Compound	Case	Method	Remark	Mean length of the C-O bonds to the surface [Å]	Mean Bader charge of a molecule's largest adsorbed fragment [e]	Change in the cell's dipole moment from the uninhibited surface (positive if its positive end points outward) [e Å]
amorphous SiO$_2$ surface bearing 4.1 OH groups per nm²	inhibitor layer of 1-hexene (bound by BuCHCH2 + H* → C6H13*), grafting density 0.7 molecules/nm², 1.45 nm² simulation cell	r2SCAN+rVV10	one patch of a glass that a learned potential made; the slab has a lower form; this layer may not form	1.44	0.62	0.00
amorphous Al$_2$O$_3$ surface bearing 7.2 OH groups per nm²	inhibitor layer of 1-hexyne (bound by BuCCH + H* → C6H11*), grafting density 0.9 molecules/nm², 1.11 nm² simulation cell	r2SCAN+rVV10	one patch of a glass that a learned potential made; sensitive to the site; the slab has a lower form; this layer may not form	1.34	0.58	-0.06
amorphous Ta$_2$O$_5$ surface bearing 4.7 OH groups per nm²	inhibitor layer of 3-hexyne (bound by hexyne + H* → C6H11*), grafting density 0.8 molecules/nm², 1.27 nm² simulation cell	r2SCAN+rVV10	one patch of a glass that a learned potential made; the slab has a lower form; this layer may not form	1.36	0.65	-0.11